Simulation summary

Within HSE06, C on In's site in wurtzite InN in P63mc (charge +1, C relaxed off the site) (remark: from a small supercell, whose images affect the defect strongly) is found to have a distance from C to N (the nearest N among the neighbors of C and of its starting site) of 1.40 Å, a distance from C to N (the 2nd to 3rd nearest N among the neighbors of C and of its starting site) of 1.42 Å and a distance from C to N (the 4th nearest N among the neighbors of C and of its starting site) of 3.10 Å.